DFT results

DFT (r2SCAN) gives an O atom (bonded to 4 In; 2.95 Å from the defect) at an O vacancy (charge +2; the missing O was bonded to 2 In and 2 Zn; nearest metals Zn at 1.7 Å, In at 2.2 Å, In at 2.3 Å, Zn at 2.9 Å and Zn at 3.2 Å) in amorphous In-Zn oxide (In:Zn = 1:2) (remark: such values missed their lab check; a learned potential made the glass) a C_Q(¹⁷O) of 1.71 MHz and a η (EFG) of 0.68. RPBE ΔSCF on r2SCAN+rVV10 geometries predicts that a C atom (bonded to H and 2 C, and to 2 Mo of the surface; one of 2 alike) of intact adsorbed RuCp2 on pristine Mo(110) (coverage 0.89 per nm²) (remark: not checked against measurements; partly dissociated, with a bond stretched by over 18%) has a C 1s CLS (reference: C bonded to H, 2 C and Ru in RuCp2 gas, adsorbate-free surface WF added) of -1.39 eV. hybrid DFT (HSE06) predicts that the H-Y pair (H_i–Y_Hf) in orthorhombic HfO2 [Pca2_1, no. 29] (charge -1, spin 1/2, about C1 symmetry, nucleus: O with 4 Hf at 2.12 to 2.25 Å and 1 H at 2.32 Å, 2.32 Å from the atom with the most spin) (remark: this charge is never the stable one; the electron may be partly the host's own) has an isotropic ¹⁷O hyperfine constant A_iso of -19.2 MHz, a ¹⁷O dipolar hyperfine coupling T (A∥ = a_iso + 2T) of -7.22 MHz, a CQ(¹⁷O) of -1.38 MHz, a quadrupole asymmetry parameter of 0.61, an integrated spin magnetization in the atom's Voronoi volume of 0.043 electrons and a s-orbital spin population in the atom's PAW sphere of 0.002 electrons. HSE06 ΔSCF on HSE06+D3(BJ) geometries gives an added Cl atom (bonded to 3 Mo at 2.50 to 2.81 Å; 1.2 Å into the monolayer MoS2 from the interface) at Cl on S's site with added H (charge 0; spin moment 2 μB; 0.5 Å into the monolayer MoS2 from the interface) in a stack of a-HfO2 on monolayer MoS2 (remark: atoms' shifts narrowly missed their lab check; one small model of the interface; the mean of any spin-split line) a Cl 2p3/2 BE with respect to the VBM of monolayer MoS2 (calibrated to one measured peak) of 196.90 eV. DFT (r2SCAN) predicts that the Li-In pair (Li_Ga–In_Ga) in wurtzite GaN [P6_3mc, no. 186] (charge -2, Cs symmetry, local vibrational mode: the 2nd highest of 9, mostly of atoms other than the defect's Li) (remark: may lie within the host's longitudinal optical band) has a harmonic vibrational frequency of 759 cm^-1. dielectric-dependent range-separated hybrid r2SCAN gives Ta on Se's site in free-standing monolayer 2H-WSe2 (remark: such values missed their lab check) a (+1/0) CTL above the VBM of 1.36 eV, a (+1/0) CTL below the CBM of 1.22 eV, an absolute (+1/0) transition level (vacuum level = 0) of -4.41 eV, a (0/-1) CTL above the VBM of 2.23 eV, a (0/-1) CTL below the CBM of 0.35 eV and an absolute (0/-1) transition level (vacuum level = 0) of -3.54 eV. r2SCAN ΔSCF on r2SCAN+rVV10 geometries gives a C atom (bonded to H and 2 O) of intact adsorbed HCOOH on GaAs(110) (clean surface) (coverage 0.74 per nm²) (remark: not checked against measurements) an initial-state term of the C 1s core-level binding-energy shift relative to C with one H and 2 O neighbours in gaseous HCOOH of 1.60 eV. harmonic transition-state theory on rev-vdW-DF2 gives the reaction CHCHCHC* + O* → CCHCHC* + OH* on Pt(111) (remark: this method missed its lab check on barriers) a log10 k_fwd (s⁻¹ per site, unit coverages) at 200 °C of -0.1, a log10 k_fwd (s⁻¹ per site, unit coverages) at 300 °C of 2.2, a log10 k_fwd (s⁻¹ per site, unit coverages) at 400 °C of 3.8 and a log10 of the reverse rate constant in s⁻¹ at 300 °C, per site at unit coverages of 0.9. RPBE//r2SCAN+rVV10 predicts that the reaction S-H* + ZnEt2 → S-ZnEt* + C2H6 (first ligand exchange) on zinc-blende ZnS(110) with 2/3 ML molecular H2S and 1/3 ML dissociated H2S (SH + H), ML counted per top Zn (1.22 nm² cell) (remark: r2SCAN+rVV10 missed its lab check on barriers; the reference surface relaxed to a lower form) has an Ea from the adsorbed state of 0.31 eV, a relative energy of the transition state (zero = separated reactants) of 0.72 eV, a reverse activation barrier measured from the adsorbed final state of 1.98 eV and an energetic span of the reaction path, desorption included (largest rise from any state to a later one) of 0.72 eV. rev-vdW-DF2 predicts that the band of the C-C stretch of CH bonded to two C and Ru (mixed with the bend of CH bonded to two C and Ru; the highest in wavenumber of 3 such; 3 modes per cell) at the reacting site after the step RuCp2 → C10H9Ru* + H* (RuCp2 dissociates at a C-H bond of a ring) on Ru(0001) covered by a quarter monolayer of hcp-hollow O in a (2×2) structure (1.0 nm² cell) (remark: the product may have lower forms) has a d_avg of the bonds involved in the stretching mode of 1.434 Å. DFT (r2SCAN) gives an O atom (bonded to 4 In; 3.05 Å from the defect) at an O vacancy (charge +2; the missing O was bonded to 1 In and 3 Ga; nearest metals Ga at 1.8 Å, Ga at 2.3 Å, In at 2.8 Å, Ga at 3.2 Å and Ga at 3.5 Å) in a-InGaO (In:Ga = 1:2) (remark: not checked against measurements; a learned potential made the glass; without the cell's charged background, about 0.2 eV higher per unit of positive charge; with the core hole its sign may differ) an O 1s XPS binding energy shift (initial-state approximation) referenced to the mean of all O sites in the defect-free film of 0.41 eV and a defect-induced initial-state shift in the O 1s binding energy of the same atom of 0.04 eV. r2SCAN+rVV10 gives wurtzite Al0.75Sc0.25N alloyed with Zn and Zr at 8.33% and 8.33% of the cation sites, respectively (stress-free, one quasi-random Al28Sc12Zr4Zn4N48 cell, uniform polarization reversal through the layered hexagonal structure) an anion switching displacement relative to the cations (mean) of 1.048 Å and an effective anion charge averaged over the switching path of -3.02 e.